Simulation summary

formula	symmetry	case	theory	result
Pd₁₂GeBi₃	P4/mmm	-	r²SCAN	cell volume per atom 16.6 Å^3/atom
La₂Ni₂Ag	P4/mbm	-	r²SCAN	La 5d orbital occupancy per atom 2.4; centroid of the occupied La 5d PDOS (E_F = 0) -2.10 eV; La 4f orbital occupancy per atom 0.2; centroid of the occupied La 4f PDOS (E_F = 0) -1.54 eV; Ni 3d orbital occupancy per atom 8.9; centroid of the occupied Ni 3d PDOS (E_F = 0) -1.68 eV
Cu₂MgAlS₄	I4̄2m	-	r²SCAN	absorptive part of the interband relative permittivity at 3 eV 0.17; absorptive part of the interband relative permittivity at 5 eV 5.5
Ag₃RuI₂Cl₆	C2/m	Ru-99 Mossbauer data	r2SCAN+rVV10	Ru isomer shift relative to Ru metal -0.41 mm/s; Ru Mössbauer quadrupole coupling constant e²qQ -0.73 mm/s; V_zz(Ru) -9.41 ×10²¹ V/m²; Ru quadrupolar asymmetry parameter η_Q 0.07